Simulation summary

the second transition state in the aqueous cleavage of the Si-B bond of SiH2(OH)-BH3⁻ (a cluster model of boron-doped silicon) by OH⁻ with N(CH3)4⁺, 3 further explicit waters, etchant at 1 mol/L, its parts already together, direct path with no adduct; at this point: Si-O forms, Si-B breaks and 2 H transfers | B3LYP-D4/C-PCM | distance between the central Si and the leaving B 2.667 Å | imaginary frequency magnitude 86 cm-1 | silicon–oxygen separation along the forming bond 2.524 Å | entering group–reaction centre–leaving group angle 152 °
transition state in the aqueous oxidation of the Si-B bond of SiH2(OH)-BH3⁻ (a cluster model of boron-doped silicon) by peracetic acid with HF, 3 further explicit waters, etchant at 1 mol/L, its parts already together, one-step oxidation; at this point: Si-O forms, B-O forms, Si-B breaks and O-O breaks | B3LYP-D4/C-PCM | distance between the central Si and the leaving B 2.044 Å | imaginary frequency magnitude 585 cm-1 | silicon–oxygen separation along the forming bond 2.382 Å | entering group–reaction centre–leaving group angle 72 °
second transition state in the aqueous cleavage of the Si-B bond of SiH2(OH)-BH3⁻ (a cluster model of boron-doped silicon) by F⁻ with NH4⁺, 3 further explicit waters, etchant at 1 mol/L, its parts already together, direct path with no adduct; at this point: 2 H transfers | B3LYP-D4/C-PCM | distance between the central Si and the leaving B 2.339 Å | imaginary frequency magnitude 447 cm-1